Calculated properties

compound	space group	method	V/N [Å^3/atom]
MnP4O12	C2/c, #15	r2SCAN+U	12